Computed values

Compound & Symmetry & System & Functional & Remark & Result & experiment \\
\hline
cubic ordered Pt3Al0.5Ga0.5 & Fm-3m & 1/1 superlattice & r2SCAN & - & density of states within about 0.4 eV of the Fermi level 0.572 states/eV per atom & - \\
VRh & Cmmm & - & r2SCAN & - & density of states within about 0.4 eV of the Fermi level 0.752 states/eV per atom & - \\
tetragonal SiTaTi & P4/nbm & 2/2 superlattice & optB88-vdW & - & density of states within about 0.4 eV of the Fermi level 0.600 states/eV per atom & - \\
rhombohedral N2Sc3Y3Zn2 & R-3m & 2/2 superlattice & r2SCAN-L & - & density of states within about 0.4 eV of the Fermi level 0.736 states/eV per atom & - \\
NiPdB & P4/mbm & 1 + 1 superlattice & LDA & - & density of states within about 0.4 eV of the Fermi level 0.575 states/eV per atom & - \\
tetragonal CoMn2RhZn4 & P4/mmm & 1/1 superlattice & AM05 & - & density of states within about 0.4 eV of the Fermi level 0.659 states/eV per atom; spin polarisation near the Fermi level -47.15 %; largest spin moment on one atom 3.512 μB & - \\
Co8FeAg & P2/m & 1 + 1 superlattice & HSE06 & - & density of states within about 0.4 eV of the Fermi level 0.322 states/eV per atom; spin polarisation near the Fermi level -41.57 %; largest spin moment on one atom 3.238 μB & - \\
tetragonal CoFeRu4Sc6 & P4/mmm & 1/1 superlattice & PBEsol & doubtful & density of states within about 0.4 eV of the Fermi level 0.865 states/eV per atom & - \\
monoclinic Ge4NiPt & P2/m & 1/1 superlattice & r2SCAN+rVV10 & - & density of states within about 0.4 eV of the Fermi level 0.357 states/eV per atom & - \\
orthorhombic NbTi3 & Pmmn & - & LDA & - & density of states within about 0.4 eV of the Fermi level 1.426 states/eV per atom & - \\
rhombohedral CuMnZn3Zr & R3m & - & r2SCAN & - & density of states within about 0.4 eV of the Fermi level 0.568 states/eV per atom; spin polarisation near the Fermi level -76.44 %; largest spin moment on one atom 3.612 μB & - \\
trigonal Ag4Au2InSn & P3m1 & 1/1 superlattice & PBEsol & - & density of states within about 0.4 eV of the Fermi level 0.287 states/eV per atom & - \\
Ca2Mn2SbAsH2 & P4mm & 1 + 1 superlattice & LDA & not the ground state & density of states within about 0.4 eV of the Fermi level 0.434 states/eV per atom; spin polarisation near the Fermi level -20.20 %; largest spin moment on one atom 1.849 μB & - \\
orthorhombic Co2CuSn & Amm2 & - & LDA & - & density of states within about 0.4 eV of the Fermi level 1.239 states/eV per atom; spin polarisation near the Fermi level -29.35 %; largest spin moment on one atom 0.839 μB & - \\
rhombohedral ordered Ta1.5Nb1.5Te & R-3 & 2/2 superlattice & N12 & - & density of states within about 0.4 eV of the Fermi level 0.524 states/eV per atom & - \\
tetragonal ordered Hf0.5Ti0.5Fe2Al & P4/mmm & 1/1 superlattice & TASK & doubtful & density of states within about 0.4 eV of the Fermi level 0.836 states/eV per atom; spin polarisation near the Fermi level -47.42 %; largest spin moment on one atom 2.414 μB & - \\
BaTaO3 & Pm-3m & - & PBEsol & - & density of states within about 0.4 eV of the Fermi level 0.229 states/eV per atom & - \\
orthorhombic Mo2PtRuSi2 & Pmc21 & 1/1 superlattice & r2SCAN+SOC & - & density of states within about 0.4 eV of the Fermi level 0.702 states/eV per atom & - \\
trigonal Cu2InSn & P-3m1 & 2/2 superlattice & PBEsol & - & density of states within about 0.4 eV of the Fermi level 0.345 states/eV per atom & - \\
trigonal CNbZr & P3m1 & 1/1 superlattice & HSEsol & - & density of states within about 0.4 eV of the Fermi level 0.648 states/eV per atom & - \\
trigonal ordered Hf2OsAl1.5In1.5 & P-3m1 & 2/2 superlattice & PBEsol & - & density of states within about 0.4 eV of the Fermi level 0.649 states/eV per atom; shear modulus (Hill average) 81.73 GPa; Young's modulus (Hill average) 207.8 GPa; Poisson's ratio (Hill average) 0.271; longitudinal speed of sound in a polycrystal 4.721 km/s; transverse speed of sound in a polycrystal 2.646 km/s & - \\
CoNi & P4/mmm & 3 + 3 superlattice & r2SCAN & - & density of states within about 0.4 eV of the Fermi level 0.951 states/eV per atom; spin polarisation near the Fermi level -73.11 %; largest spin moment on one atom 1.951 μB & CoNi (Fm-3m): ordered moment = 1.8 μB (for Co, neutron diffraction) \\
monoclinic Hf2S7SnTeZr & Pm & 2/2 superlattice & rev-vdW-DF2 & - & density of states within about 0.4 eV of the Fermi level 0.125 states/eV per atom & - \\
hexagonal AuGa2PdZr2 & P-6m2 & 1/1 superlattice & vdW-DF-cx & - & density of states within about 0.4 eV of the Fermi level 0.604 states/eV per atom; highest zone-centre vibration of the computed cell 246.2 cm⁻¹ & - \\